Calculated properties

| crystal | space group | system | method | remark | result |
|---|---|---|---|---|---|
| Mo(NH3)(PF3)(ad) → Mo(NH2)(PF3)(ad) + H(ad) on β-Mo2N(001) (Mo/N-terminated) | - | - | RPBE//rev-vdW-DF2 | this method puts whole depositions too far uphill | reaction energy (each species adsorbed separately) -0.83 eV |
| RhAl (rhodium aluminide) | Pm-3m, No. 221 | vacancy-assisted Pd migration, substituting for Al, as a complex with a vacant Al site | RPBE on r²SCAN geometries | not checked against measurements; may not be converged with the cell's size | solute-vacancy binding energy (positive if they attract) -0.19 eV |
| adsorbed SiBr2CH3 splitting into adsorbed CH3 and SiBr2 on tetragonal MoSi2(110) with Mo/Si termination | - | - | rev-vdW-DF2 | - | C-Si distance in the transition state (breaking bond) 2.40 Å; magnitude of the transition state's imaginary frequency (rigid slab) 148 cm-1; net Bader charge on the adsorbate in the transition state -0.66 e; zero-point correction to the forward barrier -0.06 eV |
| W–O bond cleavage in WO2(OH)-OWO2OH (a cluster model of WO3) by HF2⁻ in aqueous solution | - | 1 further explicit water, [etchant] = 1 M, path with the metal binding the incoming group first | ωB97M-V/C-PCM//B3LYP-D4 | this method missed its lab check; the metal has fewer neighbors than in many solids, so may react far more easily than its film; the metal may hold too few waters; with so few waters the barrier may be far off; ωB97M-V's barriers on metals are below measured ones; forms with a further bridge, which can be much lower, were left out | Gibbs energy barrier at 25 °C (largest rise from the reactants or any minimum reached first) 44.1 kJ/mol; log10 of the Eyring rate per bond in s⁻¹ (25 °C, 1 mol/L of etchant) 5.1 |
| baddeleyite-type hafnium oxide | - | Lu_Hf–Sc_Hf center, charge -1, spin 1/2, about C1 symmetry, nucleus: Sc with 7 O at 2.06 to 2.25 Å, part of the defect, 2.1 Å from the atom with the most spin | hybrid DFT (HSE06) | this charge is never the stable one | net spin on the atom (in its Voronoi cell) -0.012 electrons; net s spin on the atom (in its PAW sphere) -0.002 electrons; net p spin on the atom (in its PAW sphere) -0.003 electrons; net d spin on the atom (in its PAW sphere) -0.014 electrons |
| an O vacancy near the interface of amorphous ZrO2 on amorphous SiO2 | - | 2.0 Å into the amorphous ZrO2 from interface 2, at a site bonded to 3 Zr | HISS | one site in one model; the glass itself may hold the carrier; a lower structure may be missing; the same calculation in HSE06 missed its lab check | transition level above valence band of amorphous ZrO2 (+2/0) 5.43 eV |
| Sb_2 on clean MgO(100) | - | lowest-lying isomer found, unreacted with the support | HSE06+D3(BJ)//r²SCAN+rVV10 | the same calculation in r2SCAN+rVV10 missed its lab check; the flat form isn't level | binding energy per atom against isolated adatoms (positive if bound) 1.07 eV; energy to detach one atom as an isolated adatom 2.13 eV; binding energy per atom against free atoms (positive if bound) 1.96 eV |
| amorphous Ga-Zn-O with Ga:Zn = 2:1 | - | O atom (neighbours Ga at 1.87 Å (which has 3 O), Zn at 1.87 Å (4 O), Zn at 1.96 Å (4 O); 3.17 Å from the defect) at an O vacancy holding one H (charge 0; as H on metal; the missing O was bonded to 3 Ga; nearest metals Ga at 1.7 Å, Ga at 2.0 Å, Ga at 2.0 Å, Zn at 3.5 Å and Ga at 3.5 Å) | DFT (r2SCAN) | not checked against measurements; a learned potential made the glass; this form is never the stable one in HSE06 | isotropic ¹⁷O hyperfine coupling -70.2 MHz; principal ¹⁷O hyperfine value (smallest in size) -56.5 MHz; principal ¹⁷O hyperfine value (middle in size) -56.6 MHz; principal ¹⁷O hyperfine value (largest in size) -97.5 MHz |
| monoclinic zirconia | P2_1/c, No. 14 | Al_Zr–Ge_Zr center, most favourable atomic arrangement for each defect charge | hybrid DFT (HSE06) | not checked against measurements | lowest principal value of the elastic dipole (positive if it expands the crystal) (charge -1, Fermi level at the valence band top) -19.0 eV; middle principal value of the elastic dipole (positive if it expands the crystal) (charge -1, Fermi level at the valence band top) -9.6 eV; highest principal value of the elastic dipole (positive if it expands the crystal) (charge -1, Fermi level at the valence band top) -1.5 eV |
| reaction Ir(cyclo[CCH2CH2CHCHCH2CH2CH])(Cp)* → Ir(Cp)* + cyclo[CCH2CH2CHCHCH2CH2CH]* on Ir(100) | - | - | r²SCAN+rVV10//rev-vdW-DF2 | this method puts whole depositions too far uphill; an adsorbate's ring lies on the surface, and has nearly left its metal | reaction energy (each species adsorbed separately) -0.36 eV |
| gas-phase ligand-exchange reaction WOF4 + SiCl(CH3)3 → WOClF3 + SiF(CH3)3 | - | - | ωB97X-D3(BJ) | - | activation entropy at 298 K and 1 bar (from separated reactants, singlet path) -179.5 J/(mol K); zero-point contribution to the activation enthalpy (from separated reactants, singlet path) 3.0 kJ/mol |
| interstitial H near the interface of amorphous Al2O3 on SnO(001) | - | amorphous Al2O3 layer, 4.9 Å away from interface 2, bonded to 1 oxygen when the charge is +1 and to 2 aluminum when it is -1 | HISS | one site in one model; its depth differs with its charge; the same calculation in HSE06 missed its lab check | effective correlation energy U (charge 0) -2.76 eV |
| PdSi (palladium monosilicide) | Pnma, No. 62 | suspended 0.99 nm diameter [010]-oriented nanowire, 18-atom Pd9Si9 repeat unit | DFT (r2SCAN) | - | density of states at the Fermi level 0.313 states/(eV atom) |
| amorphous Ga-Zn-O with Ga:Zn = 1:2 | - | Zn atom (bonded to 4 O; 2.40 Å from the defect) at an O vacancy holding one H (charge +1; as H on metal; the missing O was bonded to 1 Ga and 3 Zn; nearest metals Ga at 1.8 Å, Zn at 2.3 Å, Zn at 2.4 Å, Zn at 2.5 Å and Zn at 3.6 Å) | DFT (r2SCAN) | such values missed their lab check; a learned potential made the glass | quadrupole coupling C_Q of ⁶⁷Zn -24.1 MHz; field-gradient asymmetry η 0.35 |
| α-cristobalite SiO2(101) surface with 2.4 OSi(CH3)3 and 2.4 OH groups per nm² | - | Cl atom (bonded to Mo; accepting an H bond from O; one of 2 alike) of intact adsorbed MoCl5, surface concentration Γ = 0.61 nm⁻² | r²SCAN+rVV10 | one of several forms of this termination | bond length Cl-Mo 2.35 Å; hydrogen-bond length from H to its acceptor (accepted from O) 2.49 Å; height above the adsorbate-free surface's top heavy atom -1.4 Å |
| beta-gallium oxide | C2/m, No. 12 | Zn_Ga–Li_i center, charge +1, spin 1/2, on the Ga site with 4 O at a mean 1.84 Å, about C1 symmetry, nucleus: Zn with 4 O at 1.85 to 2.02 Å and 1 Li at 2.27 Å, part of the defect, 1.92 Å from the atom with the most spin | DD-PBE0 on HSE06 geometries | the isotropic part lacks core polarization | isotropic ⁶⁷Zn hyperfine coupling a -14.0 MHz; axial ⁶⁷Zn hyperfine coupling b (A∥ = a + 2b) -1.16 MHz |
| bare (100)-oriented silicon surface with asymmetric dimers in a primitive (2×2) pattern | - | surface Si atom (bonded to 3 Si, and to Cl of the adsorbate; 0.3 Å below the adsorbate-free surface's top heavy atom; one of 3 alike) beside reacted MoCl5 (split into Cl3Mo (on Si) and 2 × Cl (on Si)), surface concentration Γ = 0.85 nm⁻² | r²SCAN+rVV10 | other products may be lower | shortest bond length Si-Si 2.36 Å; longest bond length Si-Si 2.42 Å; bond length Si-Cl (to the adsorbate) 2.07 Å |
| diamond-cubic Ge | Fd-3m | Ta on Ge's site, at the measured lattice, charge -1, spin 1, about Td symmetry, nucleus: Ge with 3 Ge at 2.44 Å and 1 Ta at 2.52 Å, 2.52 Å from the atom with the most spin, mean of 4 alike | DD-PBE0 on HSE06 geometries | the isotropic part lacks core polarization | isotropic ⁷³Ge hyperfine coupling a 13.1 MHz; axial ⁷³Ge hyperfine coupling b (A∥ = a + 2b) 0.29 MHz |
| bare Pnma-NiSi(010) (shortest cell edge along b) | - | surface Ni atom (bonded to 5 Si, and to Sn of the adsorbate; level with the adsorbate-free surface's top heavy atom) beside intact adsorbed Sn(NMe2)4, surface concentration Γ = 0.44 nm⁻² | RPBE ΔSCF on r²SCAN+rVV10 geometries | its lab check passed, but had no case like this; the thin slab distorts; the surface is metastable, as it has a lower form; its calibration, in a metal, may not carry over; at best metastable, as a reacted form is lower | core-level Ni 2p3/2 binding energy (from the Fermi level, calibrated to one measured line) 852.87 eV |
| amorphous In-Ga-O with In:Ga = 1:1 | - | 14 O atoms (those within 4 Å of the defect) at interstitial H (charge -1; as H on metal; nearest metals In at 1.8 Å, Ga at 2.9 Å, Ga at 3.0 Å, Ga at 3.2 Å and Ga at 3.3 Å) | DFT (r2SCAN) | not checked against measurements; a learned potential made the glass; usually not the lowest form at this charge; without the cell's charged background, about 0.2 eV higher per unit of positive charge | mean initial-state O 1s binding-energy shift (relative to the same atoms without the defect) -0.19 eV |
| wurtzite-structure AlN containing 8.33 at.% calcium and 8.33 at.% zirconium relative to total cations | - | (0001) film, +1% biaxial strain, one Al40Ca4Zr4N48 SQS, lowest-barrier unconstrained switching path found, 48 f.u. | HSE06 on r²SCAN+rVV10 geometries | - | calculated band gap (at the transition state) 3.54 eV |
| crystalline InGaZnO4 (R3m) at a substitutional V doping level of 1.4×10²¹/cm³ (Ga-site fraction 11.1%) | - | Ga/Zn layer-ordered crystal, periodic neutral dopants on Cs sites, pristine r2SCAN cell, no SOC | HSE06 on r²SCAN geometries | not checked against measurements; another form is close in energy, and other methods may prefer it | band velocity relative to the undoped band's (corrected for the array's band folding, conduction band, at the level that one electron per dopant would reach) 0.97; spectral weight kept by the unfolded band (conduction band, at the level that one electron per dopant would reach) 95 %; share of the band on V (conduction band, at the level that one electron per dopant would reach) 2.4 %; share of the band on the replaced atom before doping (conduction band, at the level that one electron per dopant would reach) 1.8 % |
| low-density a-InGaZnO4 (ρ = 5.53 g/cm³) | - | O atom (neighbours Zn at 1.90 Å (which has 4 O), Ga at 1.96 Å (6 O), In at 2.09 Å (6 O)), undefected host, quenched structure no. 7, broadening width 1 eV, energies corrected to reproduce the experimental peak in ZnO | LAK with a full core hole on r²SCAN geometries | such values missed their lab check; a learned potential made the glass | onset of the O K-edge absorption (where the cross-section reaches 0.25 Mb) 531.37 eV; centroid of the O K-edge absorption (over 528 to 548 eV) 538.72 eV; peak energy of the O K-edge absorption (1st of 5 peaks) 533.6 eV; peak energy of the O K-edge absorption (2nd of 5 peaks) 536.9 eV; peak energy of the O K-edge absorption (3rd of 5 peaks) 539.2 eV; peak energy of the O K-edge absorption (4th of 5 peaks) 541.4 eV |
| O vacancy with added H and F near the interface of nitrided SiO2 on the polar faces of 4H-SiC | - | 0.9 Å into the amorphous SiO2 from interface 1, the Si face, (0001), of 4H-SiC against nitrided SiO2 | DFT (r2SCAN) | one site in one model; not checked against measurements | binding energy (positive if bound) relative to a free H atom and a free F atom (charge +2 before and after) 9.33 eV; binding energy (positive if bound) relative to a free H atom and a free F atom (charge +1 before and after) 8.22 eV; binding energy (positive if bound) relative to a free H atom and a free F atom (charge 0 before and after) 8.63 eV; binding energy (positive if bound) relative to a free H atom and a free F atom (Fermi level at the VBM of 4H-SiC) 9.07 eV; binding energy (positive if bound) relative to a free H atom and a free F atom (Fermi level at mid-gap of 4H-SiC) 8.63 eV; binding energy (positive if bound) relative to a free H atom and a free F atom (Fermi level at the CBM of 4H-SiC) 8.63 eV |
| rutile GeO2 | P42/mnm | Al on Ge's site next to Ga on Ge's site, charge -1, spin 1/2, about Cs symmetry | DD-PBE0 on HSE06 geometries | - | net spin on all the Al atoms -0.01 electrons; net spin on all the Ga atoms -0.01 electrons; net spin on all the Ge atoms -0.01 electrons; net spin on all the O atoms 1.03 electrons |
| wurtzite GaN | P63mc | Sc on Ga's site next to interstitial F, charge 0, spin 1/2, about Cs symmetry, nucleus: Ga with 4 N at 1.89 to 1.96 Å, 1.89 Å from the atom with the most spin | hybrid DFT (HSE06) | this charge is never the stable one; the isotropic part lacks core polarization | isotropic ⁶⁹Ga hyperfine coupling a -103 MHz; axial ⁶⁹Ga hyperfine coupling b (A∥ = a + 2b) 2.86 MHz |
| β-Si3N4(0001) surface terminated with 6.0 F and 6.0 NH per nm² | - | etch step (*N)2SiF2 + Cl(g) → (*N)SiClF2 + *N• (Cl• breaking the Si-N back bond, from the Si side; once the site has reacted with 1 HF; the site also has a dative bond to *NH2), surface area of 1.50 nm² per cell | rev-vdW-DF2//r²SCAN+rVV10 | r2SCAN+rVV10 missed its lab check on barriers; any barrier to the etchant's arrival is left out; semilocal DFT tends to lower or remove radicals' barriers; the saddle covers only a later part of the step; the saddle may be that of another motion; without the halogen atom's spin-orbit coupling | transition-state energy (relative to the separated reactants) -0.26 eV |
| amorphous In-Ga-O with In:Ga = 2:1 | - | O atom (bonded to 3 In and 1 Ga at 1.96 to 2.25 Å), sample 5, generated by quenching, no defect introduced | LAK on r²SCAN geometries | such values missed their lab check; a learned potential made the glass | quadrupole coupling C_Q of ¹⁷O -2.04 MHz |
| hydroxylated w-ZnO(0001) with a bridging OH coverage of 5.6 nm⁻² | - | surface O atom (bonded to 3 Zn, and to In of the adsorbate; level with the adsorbate-free surface's top heavy atom) beside the adsorbed product of the step O-H* + InMe2(dmp) → O-InMe(dmp)* + CH4 (dmp = 3-dimethylaminopropyl), surface concentration Γ = 0.92 nm⁻² | PBEsol ΔSCF on r²SCAN+rVV10 geometries | its lab check passed, but had no case like this; the slab has an unscreened polarization field; the slab's own field lowers the top's lines by roughly 0.2 eV against the substrate's; the product may have lower forms | core-level O 1s binding energy (from the vacuum level of the adsorbate-free surface, calibrated to one measured line) 532.65 eV; core-level O 1s binding-energy shift (relative to the substrate's own line) -0.88 eV |
| transition structure for formation of Re(C2H5)Cl4 and Zn(C2H5)Cl via gas-phase ligand exchange of ReCl5 with Zn(C2H5)2 | - | on the S = 1 surface | ωB97X-V | - | Zn-Cl distance (forming bond) 3.02 Å; Zn-Cl Mayer bond order (forming bond) 0.08 |
| one-monolayer-thick NbOI2 nanosheet adopting the NbOI2 structure type | - | +1% in-plane biaxial strain, relaxed starting from a polar phase | PBEsol with spin-orbit coupling | not checked against measurements | valence band maximum relative to the vacuum above (at Γ) -5.187 eV; conduction band minimum relative to the vacuum above (at Γ) -4.459 eV |
| clean GaAs(111)B-2×2 | - | neutral Te atom on As's site, 1.66 nm² cell | RPBE//r²SCAN+rVV10 | r2SCAN+rVV10 missed its lab check | segregation energy from the fifth atomic layer to an adatom's place (negative if favourable) -0.23 eV; segregation energy from the fifth atomic layer to the top atomic layer (a threefold site) (negative if favourable) -0.51 eV; segregation energy from the fifth atomic layer to the third atomic layer (negative if favourable) -0.03 eV |